DFT results

PET-OMat-S (machine-learned potential) gives Ba7ZrCa4Au4 in Imm2 (far pair) a pair interaction energy E_int (negative values indicate attraction) of -0.054 eV.
PBEsol gives Mg5SbZn3S9 in P1 (middle pair) (remark: doubtful: the cell, or its vacuum, may be too small for this result) a pair interaction energy E_int (negative values indicate attraction) of -0.302 eV.
r²SCAN predicts that Zn₄In₄PO₉ in R3m, #160 (middle pair) (remark: doubtful: the reference from which the result counts may be unsound) has a pair interaction energy E_int (negative values indicate attraction) of 2.245 eV.
PBEsol gives W₉Mo₂Si₁₆ in P1, #1 (far pair) (remark: doubtful) a pair interaction energy E_int (negative values indicate attraction) of -0.645 eV.